First-principles data

crystal & symmetry & system & theory & calculated band gap [eV] \\
\hline
monoclinic HfIn2O7Si & Cm & +1.6% strain along [001], no Poisson relaxation & HSE06 & 4.4 \\